First-principles data

orthorhombic ScVP (space group Pnma) / r2SCAN / second-order elastic constant C44: 126 GPa / second-order elastic constant C55: 93.1 GPa / second-order elastic constant C66: 132 GPa
monoclinic RbHC4O4Cl6 (space group C2/c) / r2SCAN+rVV10 / second-order elastic constant C46: 0.0 GPa
monoclinic Sc2Pd2Ga3 (space group C2/m) / r2SCAN / second-order elastic constant C46: -2.0 GPa
Ca8AuZn2 (space group C2/m) / r2SCAN / second-order elastic constant C44: 14.6 GPa / second-order elastic constant C55: 9.2 GPa / second-order elastic constant C66: 15.5 GPa / second-order elastic constant C15: -4.2 GPa / second-order elastic constant C25: 0.5 GPa / second-order elastic constant C35: -1.6 GPa
RbSm2CuS4 (space group Cmcm) / r2SCAN / second-order elastic constant C44: 25.5 GPa / second-order elastic constant C55: 30.5 GPa / second-order elastic constant C66: 42.2 GPa
TmCoIn5 (space group P4/mmm) / r2SCAN / second-order elastic constant C11: 138 GPa / second-order elastic constant C12: 45.5 GPa / second-order elastic constant C13: 51.9 GPa / second-order elastic constant C33: 136 GPa / second-order elastic constant C44: 34.5 GPa / second-order elastic constant C66: 42.5 GPa
monoclinic Ti2Nb4C3S3 (space group C2/c) / r2SCAN / second-order elastic constant C11: 341 GPa / second-order elastic constant C12: 98.2 GPa / second-order elastic constant C13: 130 GPa / second-order elastic constant C22: 335 GPa / second-order elastic constant C23: 133 GPa / second-order elastic constant C33: 356 GPa
hexagonal Rb2ReH9 (space group P-62m) / r2SCAN / second-order elastic constant C11: 28.0 GPa / second-order elastic constant C12: 14.5 GPa / second-order elastic constant C13: 11.8 GPa / second-order elastic constant C33: 25.0 GPa / second-order elastic constant C44: 8.1 GPa
triclinic Y4Se7S (space group P1) / r2SCAN / second-order elastic constant C45: -0.6 GPa / second-order elastic constant C46: 0.1 GPa / second-order elastic constant C56: 1.3 GPa
orthorhombic Sc5ZrIn2 (space group Pbam) / r2SCAN / second-order elastic constant C44: 57.6 GPa / second-order elastic constant C55: 59.7 GPa / second-order elastic constant C66: 28.0 GPa
monoclinic NiPt2Se6 (space group C2/m) / r2SCAN+rVV10 / second-order elastic constant C44: 47.8 GPa / second-order elastic constant C55: 11.1 GPa / second-order elastic constant C66: 7.6 GPa / second-order elastic constant C15: 1.2 GPa / second-order elastic constant C25: 5.1 GPa / second-order elastic constant C35: 21.3 GPa
V4W3Ru2 (space group P-3m1) / r2SCAN / second-order elastic constant C11: 437 GPa / second-order elastic constant C12: 185 GPa / second-order elastic constant C13: 195 GPa / second-order elastic constant C33: 420 GPa / second-order elastic constant C44: 140 GPa / second-order elastic constant C14: 20.4 GPa